- silanol-terminated SiO₂ (α-cristobalite, (101) face) with 4.9 single ≡Si–OH sites per nm², O atom (in C6H14O3V; bonded to C and V; one of 2 alike) of the adsorbed product of the step O-H* + VO(OiPr)3 → O-VO(OiPr)2* + iPrOH, coverage = 0.61/nm2: r2SCAN ΔSCF on r2SCAN+rVV10 geometries (remark: its lab check passed, but had no case like this; the product may have lower forms) O 1s core-electron binding energy (CEBE) from the adsorbate-free substrate's vacuum level on a scale anchored to one measured line 537.38 eV, O 1s core-level shift with respect to the substrate line -0.59 eV, O 1s XPS shift due to initial-state effects, measured from the substrate's own peak 0.51 eV, final-state contribution to the O 1s core-level shift relative to the substrate peak -1.10 eV